At the r2SCAN+rVV10 level, strontium scandium indium telluride (Sr2ScInTe5) [No. 36] shows an energy separation ΔE to the next valence band of 0.00 eV.
According to r2SCAN+rVV10, S4SiSr2 [No. 40] has an energy separation ΔE to the next valence band of 0.06 eV.
According to DFT (r2SCAN), AlCF5O3Sr2 [No. 14] has an energy separation ΔE to the next valence band of 0.00 eV.
According to r2SCAN+rVV10, C10H11NO3S [No. 2] has an energy separation ΔE to the next valence band of 0.14 eV.
At the DFT (r2SCAN) level, potassium chromium oxide (K2Cr2O7) [No. 15] shows an energy separation ΔE to the next valence band of 0.00 eV.
According to r2SCAN+rVV10, C12H16N2O5S [No. 2] has an energy separation ΔE to the next valence band of 0.02 eV.
According to r2SCAN+rVV10, PtO2 [P63mc] has an energy separation ΔE to the next valence band of 0.02 eV.
According to DFT (r2SCAN), Fr3LaO8P2 [No. 164] has an energy separation ΔE to the next valence band of 0.00 eV.